First-principles data

compound; space group; system; theory; remark; result
a-InZnO (In:Zn = 2:1); -; "O atom (bonded to 4 In; 3.25 Å from the defect) at interstitial H (charge +1; as a hydroxyl; nearest metals Zn at 2.4 Å, In at 2.6 Å, Zn at 2.8 Å, In at 2.9 Å and In at 2.9 Å)"; DFT-r2SCAN; "such values missed their lab check; a learned potential made the glass"; "¹⁷O quadrupole coupling constant (C_Q) -1.93 MHz; quadrupolar asymmetry 0.23"
anatase TiO2; I41/amd; Mn on Ti's site, charge +1, spin 2, about Cs symmetry, nucleus: O with 1 Mn at 1.88 Å and 2 Ti at 1.95 Å, 1.88 Å from the atom with the most spin; r2SCAN on HSE06 geometries; "a lower, rearranged state exists; a state with opposed spins is lower; the ground state is unsure; in a test radical the isotropic part was over 25% off the all-electron value"; "¹⁷O hyperfine coupling (A_xx + A_yy + A_zz)/3 -0.90 MHz; ¹⁷O dipolar hyperfine coupling T (A∥ = a_iso + 2T) 2.07 MHz"
SiO2(101) (α-cristobalite, 4.9 single silanols/nm²); -; band of the Si-O stretch of O bonded to Ru and Si (one mode per cell) at the reacting site before the step O-Ru(C5H5)(CO)2* + H2O → O-Ru(OH)(CO)2* + CpH (earlier: RuCpEt(CO)2 binds at O-H and loses Et as C2H6), 1.6 nm² per periodic cell; r2SCAN+rVV10; such values missed their lab check in r2SCAN+rVV10; "band position (harmonic approximation) 1000 1/cm; harmonic wavenumber after deuteration (H → D) 1001 1/cm"
monoclinic gallium oxide; -; Zn-Zn pair (ZnGa–ZnGa), charge -1, spin 1/2, on the Ga site with 4 O at a mean 1.84 Å and the Ga site with 4 O at a mean 1.84 Å, about Cs symmetry, nucleus: O with 3 Ga at 1.85 to 1.99 Å, 2.55 Å from the atom with the most spin; DFT-HSE06; -; "principal component of A(¹⁷O) with the smallest absolute value -8.19 MHz; oxygen-17 hyperfine interaction tensor eigenvalue with the middle absolute value -8.23 MHz; ¹⁷O principal hyperfine coupling constant (largest in magnitude) -58.7 MHz; core spin-polarisation contribution to A_iso(¹⁷O) 14.1 MHz"
gaseous Mg(SiMe3)2; -; name: bis(trimethylsilyl)magnesium; binary-encounter-Bethe (BEB) theory on Hartree-Fock orbitals with an ωB97M-V threshold; this method missed its lab check; maximum total electron ionization cross section σ_max 28.4 Å²
(100) surface of body-centred tetragonal (P42/mnm) GaN; -; in H2O at Δμ = -1.5 eV (reference: free H2O molecule at 0 K), lowest-γ termination found; r2SCAN+rVV10; not checked against measurements; surface water coverage 5.7 H2O per nm²
baddeleyite (zirconia); -; Pt-on-Zr substitution (PtZr), net spin moment: 1 μB for charge -1, 0 μB for charge -2, metastable defect configuration for charge -1; DFT-HSE06; "one charge is never the lowest (negative U); the host also self-traps holes; such barriers missed their lab check, and real ones can be far lower"; hole capture barrier from Marcus theory (initial charge state -2) 0.36 eV
(0001) face of bare cobalt; -; ordered monolayer of the phosphonic acid C10H6F17O3P (R-PO(OH)2 → RPO3* + H2, R = 1H,1H,2H,2H-perfluorodecyl); r2SCAN+rVV10 on rev-vdW-DF2 geometries; "not checked against measurements; a small difference, which magnifies errors"; "ΔE per added molecule (2.72 → 3.17 molecules/nm², ΔE < 0 favorable) -4.5 eV; ΔE per added molecule (3.17 → 3.81 molecules/nm², ΔE < 0 favorable) -2.6 eV"
2-atom Fe nanocluster on β-Si3N4(10-10) whose surface holds 4.5 NH2 and 4.5 NH per nm²; -; lowest-energy flat-lying configuration; r2SCAN+rVV10; the flat form isn't level; "d_min(Fe-Fe) in the cluster 2.11 angstrom; min. distance to a surface nitrogen atom 2.12 angstrom; cluster net charge from Bader analysis 0.01 e; net spin magnetization of the cluster by Hirshfeld partitioning 6.0 Bohr magnetons; metal–support adhesion energy of the whole cluster, with the free cluster held in its adsorbed shape (positive if bound) 1.75 eV"
a single Ge adatom on W(110); -; -; RPBE; not checked against measurements; ΔE_ads from the free atom (negative = exothermic) -4.634 eV
Al(CH3)2 adsorbed on Al-terminated θ-CuAl2(001) precovered with 2.2 hfac per nm²; -; 1.83 nm² cell, hfac: hexafluoroacetylacetonate; optB88-vdW//rev-vdW-DF2; "the same calculation in rev-vdW-DF2 missed its lab check on clean surfaces; the layer rearranges into a lower form than its reference; the layer has a lower arrangement that the search missed; the search may have missed a lower arrangement of the layer"; E_f [reference phases: Al(s), CH4(g), H2(g)] 0.52 eV
diffusion of the pair of substitutional Si and a vacancy on Al sites along the coincidence interface of Al3Sc(111) with Ta-terminated WC-type TaN(0001); -; 1:4 lattice match, 0° rotation, strains of -1.6% and -1.6% in TaN; RPBE; "the same calculation in r2SCAN missed its lab check; an idealized interface"; "E_m along [10-1] 1.15 eV; E_m along [-12-1] 1.15 eV; lowest activation energy for migration along the boundary minus that in the bulk 0.16 eV; migration barrier in the easiest direction minus the bulk's, plus the segregation energy 0.16 eV"
amorphous As2Se3; -; one He atom, at one cell's bottleneck, centred 2.47 Å from the nearest atom of the undisturbed glass, closest contact He to As 2.77 Å, at the transition state; r2SCAN+rVV10; a learned potential made the glass; "ω_harm of the guest (highest mode, fixed host) 350 1/cm; harmonic vibrational frequency of the guest's 2nd highest mode with the glass atoms frozen 240 1/cm"
hydroxylated monoclinic HfO2(-111) surface (2.3 terminal OH/nm², 2.3 bridging OH/nm²); -; "Zr atom (in C4H13N2OZr; bonded to O and 2 N, and to 2 O of the surface) of the adsorbed product of the step O-Zr(NMe2)3* + H2O → O-Zr(NMe2)2(OH)* + HNMe2 (earlier: Zr(NMe2)4 binds at O-H and loses NMe2 as HNMe2), coverage 0.76 × 10¹⁴ cm⁻²"; HSE06 ΔSCF on r2SCAN+rVV10 geometries; "not checked against measurements; the product may have lower forms; less sure for a transition metal in a compound"; CLS of Zr 3d5/2 relative to Zr coordinated to 4 N in Zr(NMe2)4 vapour 0.98 eV
diamond cubic silicon; -; substitutional Cd dopant (CdSi), net spin moment: 2 μB for charge 0, 1 μB for charge -1; DD-r2SCAN; "the spin is unsure; such values missed their lab check"; "structural relaxation energy of the q = 0 state from the atomic positions of the q = -1 state 0.10 eV; Huang–Rhys factor in charge state 0, starting from the geometry of charge state -1 5.6; effective vibrational energy ħΩ of the charge 0 state along the 0/-1 configuration coordinate 18 meV; structural relaxation energy of the q = -1 state from the atomic positions of the q = 0 state 0.13 eV; Huang–Rhys factor in charge state -1, starting from the geometry of charge state 0 5.8; effective vibrational energy ħΩ of the charge -1 state along the 0/-1 configuration coordinate 22 meV"
Cu (copper); No. 225; complex of two manganese atoms replacing two copper atoms, 108-site supercell, 4.39 Å apart on lattice sites 4.37 Å apart, 2 shared host neighbours, parallel moments; DFT-r2SCAN; not checked against measurements; energy of the antiparallel-moment state relative to this magnetic state 0.029 eV
h-boron nitride; -; C-C pair (CB–CB), at the measured lattice, charge +1, spin 1/2, about C2v symmetry, nucleus: N with 1 C at 1.39 Å and 2 B at 1.47 to 1.48 Å, 1.39 Å from the atom with the most spin, mean of 2 alike; DFT-HSE06; -; site-projected net spin of p character (PAW sphere) 0.009 electrons
near-interface Ga dangling bond backed by three As, HfO2 on GaAs(110); -; 1.0 Å into the GaAs from interface 2, the lower (110) face of GaAs against HfO2, total charge 0, reaction: Ga• + H2O → Ga-OH + H; r2SCAN+rVV10; "one path at one site in one model; the released atom ends up bonded, not free; not checked against measurements"; "apparent reaction barrier measured from the isolated neutral dangling bond and gaseous H2O 0.11 eV; FS energy referenced to the separated reactants, neutral dangling bond and gas-phase H2O -0.73 eV"
the reaction Al(CH3)Cl* → AlCl* + CH3* on Al/Ru-terminated RuAl(110); -; -; harmonic transition-state theory on rev-vdW-DF2; this method missed its lab check on barriers; "decadic logarithm of the forward rate coefficient in s⁻¹ at 200 °C 10.1; decadic logarithm of the forward rate coefficient in s⁻¹ at 300 °C 10.4; decadic logarithm of the forward rate coefficient in s⁻¹ at 400 °C 10.6; base-10 logarithm of the per-site reverse rate constant in s⁻¹ at 300 °C and unit coverages 10.1"
F on O's site in amorphous InGaZnO4; -; at an O site originally bonded to Ga at 1.86 Å, Zn at 1.97 Å, In at 2.21 Å; DFT-HSE06; "a learned potential made the glass; not checked against measurements; one site in one model; includes a lasting rearrangement of the glass"; Fermi level, counted upwards from the conduction band minimum, at which the ion takes two electrons and parts into a neutral O vacancy and a distant ion (charge +1) 0.60 eV
clean GaP(110); -; reaction Mg (adatom) + Ga (top layer) → Mg (top layer) + Ga (adatom) (incorporation of an adatom), 1.25 nm² cell; r2SCAN+rVV10; -; "Bader charge of Mg as an adatom 1.40 e; Bader atomic charge of Mg in the outermost layer 1.59 e"
TiAl (titanium aluminide); No. 123; L1_0 structure, deformed only along the normal to (001), lattice in the plane held; DFT-r2SCAN; "run without spin, though a magnetic state lies lower at the highest stress; past the first instability in r2SCAN"; "shortest Al–Al bond length at peak stress among bonds present in the unstrained crystal 2.81 angstrom; longest Al–Al bond length at peak stress (bonds as defined in the unstrained crystal) 2.81 angstrom"
Sb_i in amorphous Ta39Al14N47; -; geometry-optimized from the largest cavities, site average; DFT-r2SCAN; a learned potential made the glass; "QTAIM charge of Sb at the saddle point of the hop with the smallest migration barrier -1.00 e; Sb Bader volume in the transition state for the lowest-barrier migration hop 27.0 Å^3; Sb magnetic moment at the saddle point of the easiest hop 0 Bohr magnetons; NN distance of Sb (saddle point, lowest-barrier hop) 2.59 angstrom"
Si2H6 on Mo(110) with 3.6 preadsorbed Br atoms per nm²; -; slab cell with a surface area of 1.12 nm²; rev-vdW-DF2; "an adsorbate has partly split; it may split as it lands"; "net Bader charge of the adsorbate -0.97 e; work-function difference between the surface with and without the adsorbate 0.03 eV"
reaction [Fe(CN)2(H2O)4]⁺ + CN⁻ ⇌ [Fe(CN)3(H2O)3] + H2O in water; -; ligand, in any protonation state: cyanide; r2SCAN-D4/SMD//B3LYP-D4 with no outer waters; "the same calculation in ωB97M-V/SMD missed its lab check; the method's mean absolute error on like measurements is 10.1 log units"; lg K for complex formation at 25 °C 20.5
the reaction CH3CH(C)NCHCNC(CH2)CH2* → CH3CH(C)NCHCNC(CH)CH2* + H* on Ni(111); -; -; harmonic transition-state theory on RPBE//rev-vdW-DF2; -; base-10 logarithm of the per-site reverse rate constant in s⁻¹ at 300 °C and unit coverages 7.5
2H-aluminum nitride; -; Ag-on-Al substitution (AgAl), charge 0, spin 1, about C1 symmetry, nucleus: Al with 4 N at 1.88 to 1.90 Å, 4.6 Å from the atom with the most spin; PBEsol on HSE06 geometries; -; "²⁷Al nuclear quadrupole coupling constant (NQCC) 3.34 MHz; Voronoi atomic spin population ρ 0.002 electrons"
a free-standing (001) film of 6 cation layers cut from polar orthorhombic (Pca21) ZrO2; -; polar axis c, 1×2 cell, with 2 × (OH⁻ added on the positive face and H⁺ added on the negative face), doped with 1 Ca for Zr and 1 O vacancy per 53 Å² cell, dopants in the outermost cation layer at the polarization's negative face; PBEsol on r2SCAN+rVV10 geometries; "not checked against measurements; includes a lasting rearrangement of the host"; doping energy per Ca atom, rock-salt CaO source and m-ZrO2 sink -0.880 eV per Ca
diffusion of the pair of substitutional Ti and a vacancy on Al sites along the Σ5 (310)[001] symmetric tilt grain boundary in L12 Al3Sc; -; -; RPBE; "not checked against measurements; not relaxed in its magnetic state"; energy of the defect at the boundary minus that of the same defect in bulk Al3Sc -2.13 eV
the gas-phase dissociative electron attachment e⁻ + AlMe2(OPh) → AlMe(OPh) + CH3⁻; -; -; CCSD(T)//ωB97X-D3(BJ); not checked against measurements; thermochemical onset at 0 K 3.51 eV
H2S/zb-ZnS(110) (one molecule per top-layer Zn, 1/3 dissociated into SH and H); -; "band of the S-H stretch of weakly hydrogen-bonded SH2 bonded to Zn (the 2nd highest in wavenumber of 3 such; one mode per cell) at the reacting site before the step S-H* + SiMe3(NMe2) → S-SiMe3* + HNMe2, 1.2 nm² per periodic cell"; rev-vdW-DF2; -; band position (harmonic approximation) 2286 1/cm
reaction CoH(PF3)4* → CoH(PF3)3* + PF3* on Co/Si-terminated CoSi(100) precovered with 2.6 PF3 per nm²; -; slab cell with a surface area of 1.56 nm²; harmonic transition-state theory on RPBE//rev-vdW-DF2; "any barrier to entering the layer is left out; an earlier saddle may be higher; may be too fast, as any rise to the separated fragments isn't counted"; decadic logarithm of the reactive sticking coefficient at 300 °C in the absence of blocking by the layer -16.3